Computed values

When FeRu (P4/mmm) is calculated with RPBE (remark: doubtful: it includes the strain energy of another functional's geometry), the heat of formation is 0.24 eV/atom.
We ran GGA-PBEsol on CoFe (Pm-3m) and found that its heat of formation is -0.03 eV/atom.
We ran optB88-vdW on a sheet of WSSe (P-3m1) (thickness 1 layer) (remark: doubtful: it includes the strain energy of another functional's geometry) and found that its heat of formation is -0.68 eV/atom.
When Sn2Ge3Si7 (P3m1) is calculated with rVV10 (remark: doubtful: it includes the strain energy of another functional's geometry), the heat of formation is 0.12 eV/atom.